DFT results

| compound | space group | system | functional | remark | average electron effective mass [m_0] |
|---|---|---|---|---|---|
| ZrGeO4 (zirconium orthogermanate) | #65 | - | PW91 | - | 0.34 |
| BiLi2NbO6 | #146 | biaxial ε_∥ = +3%, (0001) plane | optB88-vdW | - | 0.68 |
| FeH6MgPb | #216 | - | GGA-PBEsol | - | 0.76 |
| ordered W0.5Mo0.5Te2 | #187 | biaxial ε_∥ = +1.5%, (0001) plane | LDA+SOC | doubtful | 0.49 |